mullite-type PbAlO(BO3)
functional: r2SCAN with spin–orbit coupling
valence spin splitting: 0.00 meV
valence spin splitting coefficient α: 0.00 eV Å
conduction spin splitting: 0.00 meV
conduction spin splitting coefficient α: 0.00 eV Å

hexagonal AgF (space group P6_3/mmc)
functional: r2SCAN with spin–orbit coupling
valence spin splitting: 0.00 meV
valence spin splitting coefficient α: 0.00 eV Å
conduction spin splitting: 0.00 meV
conduction spin splitting coefficient α: 0.00 eV Å

triclinic C17H12N2 (space group P-1)
functional: r2SCAN with spin–orbit coupling
valence spin splitting: 0.00 meV
valence spin splitting coefficient α: 0.00 eV Å
conduction spin splitting: 0.00 meV
conduction spin splitting coefficient α: 0.00 eV Å

rhombohedral Rb3Bi3SnS8 (space group R-3m)
functional: r2SCAN with spin–orbit coupling
valence spin splitting: 0.00 meV
valence spin splitting coefficient α: 0.00 eV Å
conduction spin splitting: 0.00 meV
conduction spin splitting coefficient α: 0.00 eV Å

tetragonal Li2GaBO4 (space group I-4)
functional: r2SCAN with spin–orbit coupling
valence spin splitting: 3 meV
conduction spin splitting: 0.00 meV

monoclinic Li2Ca2US6 (space group C2/m)
functional: r2SCAN with spin–orbit coupling
valence spin splitting: 0.00 meV
valence spin splitting coefficient α: 0.00 eV Å
conduction spin splitting: 0.00 meV
conduction spin splitting coefficient α: 0.00 eV Å

tetragonal BaScHS2 (space group P4/mmm)
functional: r2SCAN with spin–orbit coupling
valence spin splitting: 0.00 meV
valence spin splitting coefficient α: 0.00 eV Å
conduction spin splitting: 0.00 meV
conduction spin splitting coefficient α: 0.00 eV Å

hexagonal K3ScSi2O7 (space group P6_3/mmc)
functional: r2SCAN with spin–orbit coupling
valence spin splitting: 0.00 meV
valence spin splitting coefficient α: 0.00 eV Å
conduction spin splitting: 0.00 meV
conduction spin splitting coefficient α: 0.00 eV Å

Ra2ZrTiO6 (space group Fm-3m)
functional: r2SCAN with spin–orbit coupling
valence spin splitting: 0.00 meV
valence spin splitting coefficient α: 0.00 eV Å
conduction split off energy: 0.024 eV
conduction spin splitting: 0.00 meV
conduction spin splitting coefficient α: 0.00 eV Å

Ba4CePd3O12 (space group C2/m)
functional: r2SCAN with spin–orbit coupling
valence spin splitting: 0.00 meV
valence spin splitting coefficient α: 0.00 eV Å
conduction spin splitting: 0.00 meV
conduction spin splitting coefficient α: 0.00 eV Å

GeSiAsP (space group P3m1)
functional: r2SCAN with spin–orbit coupling
valence spin splitting: 0.00 meV
valence spin splitting coefficient α: 0.08 eV Å
conduction spin splitting: 0.00 meV
conduction spin splitting coefficient α: 0.08 eV Å

TiGeSe3 (space group Pnma)
functional: r2SCAN with spin–orbit coupling
valence spin splitting: 0.00 meV
valence spin splitting coefficient α: 0.00 eV Å
conduction spin splitting: 0.00 meV
conduction spin splitting coefficient α: 0.00 eV Å

trigonal Ac2HgO2S2 (space group P-3m1)
functional: r2SCAN with spin–orbit coupling
valence spin splitting: 0.00 meV
valence spin splitting coefficient α: 0.00 eV Å
conduction spin splitting: 0.00 meV
conduction spin splitting coefficient α: 0.00 eV Å

orthorhombic SBr3Cl (space group Pmn2_1)
functional: r2SCAN with spin–orbit coupling
valence spin splitting: 15 meV
valence spin splitting coefficient α: 0.28 eV Å
conduction spin splitting: 70 meV
conduction spin splitting coefficient α: 0.06 eV Å

orthorhombic K2Mg3GeAs4 (space group C222)
functional: r2SCAN with spin–orbit coupling
valence spin splitting: 35 meV
conduction spin splitting: 3 meV

monoclinic PbSe3 (space group P2_1/m)
functional: r2SCAN with spin–orbit coupling
valence spin splitting: 0.00 meV
valence spin splitting coefficient α: 0.00 eV Å
conduction spin splitting: 0.00 meV
conduction spin splitting coefficient α: 0.00 eV Å

Ag3Sc(PO4)2 (space group C2/m)
functional: r2SCAN with spin–orbit coupling
valence spin splitting: 0.00 meV
valence spin splitting coefficient α: 0.00 eV Å
conduction spin splitting: 0.00 meV
conduction spin splitting coefficient α: 0.00 eV Å

triclinic C14H14IN3 (space group P-1)
functional: r2SCAN with spin–orbit coupling
valence spin splitting: 0.00 meV
valence spin splitting coefficient α: 0.00 eV Å
conduction spin splitting: 0.00 meV
conduction spin splitting coefficient α: 0.00 eV Å

SrGaPO (space group P63mc)
functional: r2SCAN with spin–orbit coupling
valence spin splitting: 0.00 meV
conduction spin splitting: 0.00 meV

GaAlF6 (space group R-3)
functional: r2SCAN with spin–orbit coupling
valence spin splitting: 0.00 meV
valence spin splitting coefficient α: 0.00 eV Å
conduction spin splitting: 0.00 meV
conduction spin splitting coefficient α: 0.00 eV Å

monoclinic C8H13I2NO (space group P2_1)
functional: r2SCAN with spin–orbit coupling
valence spin splitting: 16 meV
valence spin splitting coefficient α: 0.11 eV Å
conduction spin splitting: 0.00 meV

triclinic C12H14N10O (space group P-1)
functional: r2SCAN with spin–orbit coupling
valence spin splitting: 0.00 meV
valence spin splitting coefficient α: 0.00 eV Å
conduction spin splitting: 0.00 meV
conduction spin splitting coefficient α: 0.00 eV Å

monoclinic HgCd2Cl6 (space group C2/m)
functional: r2SCAN with spin–orbit coupling
valence spin splitting: 0.00 meV
valence spin splitting coefficient α: 0.00 eV Å
conduction spin splitting: 0.00 meV
conduction spin splitting coefficient α: 0.00 eV Å

monoclinic Ge2BrCl3 (space group C2/m)
functional: r2SCAN with spin–orbit coupling
valence spin splitting: 0.00 meV
valence spin splitting coefficient α: 0.00 eV Å
conduction spin splitting: 0.00 meV
conduction spin splitting coefficient α: 0.00 eV Å